compound  symmetry  functional  result
GeO3Sn  R-3  perturbation theory for the dielectric response (r2SCAN)  high-frequency dielectric constant ε_∞ used in the polaron model 4.44
MoO3·H2O  P2_1  r2SCAN+D4  energy gain from the polar distortion 20.4 meV atom⁻¹; polarisation switching energy barrier E_b 20.4 meV atom⁻¹